Within LAK on r2SCAN geometries, an O atom (bonded to 1 In, 1 Ga and 1 Zn; 2.83 Å from the defect) at an O vacancy holding one H (charge +1; as H on metal; the missing O was bonded to 1 In, 1 Ga and 2 Zn; nearest metals Zn at 1.9 Å, In at 2.0 Å, Ga at 2.9 Å, Zn at 3.5 Å and Zn at 3.6 Å) in amorphous In-Ga-Zn oxide (In:Ga:Zn = 5:1:6) (remark: such values missed their lab check; a learned potential made the glass; includes a lasting rearrangement of the glass) is found to have a ¹⁷O quadrupole coupling C_Q (eQV_zz/h) of 3.18 MHz.